DFT results

Q: What does HSE06 (VASP, unrelaxed) give for P_Si on the film side of the a-Ti₀.₅₀(Si,Ge)0.50/Si₀.₅Ge₀.₅ contact (wide sample 3, site 19, neighbors: 7 Ti + 1 Ge + 1 Si)?
A: The bulk-to-site segregation energy is -1.00 eV and the change in n-type Schottky barrier height is -0.002 eV.

Task: estimate the r2SCAN (our DFT code, unrelaxed) result for the B-for-Si substitution at plane 5, site 4 (4-fold coordinated by Si) in a-Ti₀.₃₃Si₀.₆₇-on-Si contact sample 4.
Answer: bulk-to-site segregation energy -0.03 eV and change in n-type Schottky barrier height 1.06 eV

Task: estimate the HSE06 + spin-orbit coupling result for As for Si in plane 2 (site 2, with 2 Ge and 2 Si as neighbours) at a contact of amorphous Ti0.50(Si,Ge)0.50 on Si0.5Ge0.5, sample 12.
Answer: bulk-to-site segregation energy -0.82 eV and change in n-type Schottky barrier height -0.660 eV

Task: estimate the HSE06 + spin-orbit coupling result for the Sb-for-Si substitution at plane 3, site 4 (4-fold coordinated by Si) in a-Ti₀.₅₀Si₀.₅₀-on-Si contact sample 15.
Answer: bulk-to-site segregation energy -0.79 eV and change in n-type Schottky barrier height -0.521 eV

Task: estimate the r2SCAN (VASP, unrelaxed) result for P-doped a-Ti₀.₅₀Si₀.₅₀/Si contact sample 26 (dopant on Si site 2, layer 2, coordination: 1 Ti + 4 Si).
Answer: bulk-to-site segregation energy -0.24 eV and change in n-type Schottky barrier height -0.137 eV

Q: What does HSE06 (our DFT code, unrelaxed) give for B_Si on the film side of the a-Ti₀.₅₀(Si,Ge)0.50/Si₀.₅Ge₀.₅ contact (wide sample 9, site 4, neighbors: 3 Ti + 1 Ge + 2 Si)?
A: The bulk-to-site segregation energy is -0.35 eV and the change in n-type Schottky barrier height is 0.02 eV.

Task: estimate the HSE06 (VASP, unrelaxed) result for gallium incorporated on the silicon site surrounded by 1 Ti, 2 Ge and 2 Si (plane 2, site 2) in sample 2 of Si₀.₅Ge₀.₅ contacted with amorphous Ti₀.₅₀(Si,Ge)0.50.
Answer: bulk-to-site segregation energy -0.99 eV and change in n-type Schottky barrier height 0.323 eV

Task: estimate the HSE06 + spin-orbit coupling result for selenium replacing silicon at site 1 (surrounded by 2 Ge and 2 Si) in atomic layer 1 of sample 11 of an amorphous Ti₀.₅₀(Si,Ge)0.50 contact on Si₀.₅Ge₀.₅.
Answer: bulk-to-site segregation energy -1.41 eV and change in n-type Schottky barrier height -0.299 eV

Q: What does HSE06 + spin-orbit coupling give for interstitial S in the amorphous film of an a-Ti₀.₅₀(Si,Ge)0.50/Si₀.₅Ge₀.₅ contact (site 3, 2 Ti, 2 Ge and 2 Si neighbors, sample 17)?
A: The bulk-to-site segregation energy is -2.72 eV and the change in n-type Schottky barrier height is -0.026 eV.

Q: What does r2SCAN (VASP, unrelaxed, k points: 2) give for the As-for-Si substitution at plane 4, site 1 (4-fold coordinated by Si) in a-Ti₀.₅₀Si₀.₅₀-on-Si contact sample 14?
A: The bulk-to-site segregation energy is -0.24 eV and the change in n-type Schottky barrier height is -0.532 eV.

Task: estimate the HSE06 + spin-orbit coupling result for the B-for-Si substitution at plane 1, site 1 (4-fold coordinated by Si) in a-Y₀.₃₃Si₀.₆₇-on-Si contact sample 4.
Answer: bulk-to-site segregation energy -0.24 eV and change in n-type Schottky barrier height 0.335 eV

Task: estimate the r2SCAN (VASP, relaxed, k points: 4, spin orbit: False) result for antimony replacing silicon at site 2 (surrounded by 3 Ge and 1 Si) in atomic layer 5 of sample 4 of an amorphous Ni₀.₅₀(Si,Ge)0.50 contact on Si₀.₅Ge₀.₅.
Answer: bulk-to-site segregation energy -0.54 eV, change in n-type Schottky barrier height -0.934 eV and added volume ΔV from the dopant 9.12 Å³

Q: What does r2SCAN (VASP, relaxed, k points: 4) give for the phosphorus impurity replacing the silicon atom at site 1 (surrounded by 4 Si) in atomic layer 4 of sample 3 of an amorphous Ni₀.₅₀(Si,Ge)0.50 contact to Si₀.₅Ge₀.₅?
A: The bulk-to-site segregation energy is -0.52 eV, the change in n-type Schottky barrier height is -0.501 eV and the added volume ΔV from the dopant is -0.954 Å³.

Q: What does HSE06 + spin-orbit coupling give for the Sb-for-Ge substitution at plane 3, site 1 (4-fold coordinated by Ge) in a-Ti₀.₅₀Ge₀.₅₀-on-Ge contact sample 1?
A: The bulk-to-site segregation energy is -0.47 eV and the change in n-type Schottky barrier height is -0.434 eV.

Q: What does HSE06 + spin-orbit coupling give for Se for Si in plane 1 (site 2, with 2 Ti and 3 Si as neighbours) at a contact of amorphous Ti0.50Si0.50 on Si, sample 13?
A: The bulk-to-site segregation energy is -1.52 eV and the change in n-type Schottky barrier height is -0.171 eV.

Task: estimate the HSE06 + spin-orbit coupling result for the sulfur dopant replacing silicon at film site 1, next to 3 Ti and 3 Si atoms, in sample 13 of an amorphous Ti₀.₅₀Si₀.₅₀ contact to silicon.
Answer: bulk-to-site segregation energy -2.90 eV and change in n-type Schottky barrier height -0.144 eV

Q: What does r2SCAN (our DFT code, on VASP's structure, k points: 3, spin orbit: False) give for Sb_Si on the film side of the a-Ti₀.₅₀(Si,Ge)0.50/Si₀.₅Ge₀.₅ contact (wide sample 4, site 22, neighbors: 7 Ti + 1 Ge + 1 Si)?
A: The bulk-to-site segregation energy is -0.79 eV and the change in n-type Schottky barrier height is -0.01 eV.

Task: estimate the r2SCAN (our DFT code, unrelaxed, spin orbit: False) result for In-doped a-Ti₀.₅₀Si₀.₅₀/Si contact sample 11 (dopant on Si site 1, layer 1, coordination: 3 Ti + 3 Si).
Answer: bulk-to-site segregation energy -1.27 eV and change in n-type Schottky barrier height 0.021 eV

Task: estimate the r2SCAN (VASP, unrelaxed, k points: 4, spin orbit: False) result for C for Si in plane 1 (site 2, with 3 Hf and 3 Si as neighbours) at a contact of amorphous Hf0.50Si0.50 on Si, sample 3.
Answer: bulk-to-site segregation energy -0.65 eV and change in n-type Schottky barrier height 0.022 eV

Task: estimate the r2SCAN (VASP, relaxed, k points: 4) result for Ga-doped a-Co₀.₅₀Si₀.₅₀/Si contact sample 1 (dopant on Si site 4, layer 2, coordination: 2 Co + 3 Si).
Answer: bulk-to-site segregation energy -0.82 eV, change in n-type Schottky barrier height -0.01 eV and added volume ΔV from the dopant 3.63 Å³